DFT results

According to HSE06 hybrid DFT, Pt2ZrSe6 (P-31m) has a theoretical lowest direct bandgap of 1.41 eV. According to HSE06 hybrid DFT, Rb₅I₄Br (P6̄m2, No. 187) has a theoretical lowest direct bandgap of 4.79 eV. According to r2SCAN meta-GGA, Si₂O(SO₄)₃ (P6₃/m, No. 176) has a theoretical lowest direct bandgap of 6.41 eV. At the HSE06 hybrid DFT level, Rb3Lu3Te2S4 (P-3m1) shows a theoretical lowest direct bandgap of 1.90 eV. According to HSE06 hybrid DFT, Na₂Li₃(N₃)₅ (C2/m, No. 12) has a theoretical lowest direct bandgap of 5.20 eV. According to r2SCAN+D4, LuO(OH) (R3m, No. 160) has a theoretical lowest direct bandgap of 4.89 eV. According to HSE06 hybrid DFT, MgHfF₆ (Fm3̄m, No. 225) has a theoretical lowest direct bandgap of 9.71 eV and a mass per unit volume of 4.14 g/cm³. At the HSE06 hybrid DFT level, ZnHf(BO₃)₂ (R3̄, No. 148) shows a theoretical lowest direct bandgap of 6.65 eV, a mass per unit volume of 6.06 g/cm³ and an energy relative to competing phases of 49 meV atom⁻¹. According to DFT (PBEsol), AuInTeSe (Pbam, No. 55) has a theoretical lowest direct bandgap of 0.79 eV. According to HSE06+D3, B4Se5S (P21/c) has a theoretical lowest direct bandgap of 2.74 eV, a mass per unit volume of 3.63 g/cm³ and an energy relative to competing phases of 100 meV atom⁻¹. According to HSE06 hybrid DFT, Ba₃TiO₅ (I4/mcm, No. 140) has a theoretical lowest direct bandgap of 4.17 eV. At the r2SCAN+rVV10 level, Sn2P2S6 (C2/c) shows a theoretical lowest direct bandgap of 2.45 eV.